According to r²SCAN+rVV10, a single Ga atom adsorbed on clean InAs(110) has a shortest distance to an As atom at the transition state of the lowest-barrier hop of 2.72 angstrom, an adatom height at the transition state of the easiest hop, relative to the clean surface's outermost atom of 1.23 angstrom, a Bader partial charge at the lowest-barrier hop's transition state of 0.31 e and an adatom local spin magnetic moment, magnitude, by Hirshfeld analysis at the saddle of the minimum-barrier hop of 0.37 Bohr magnetons.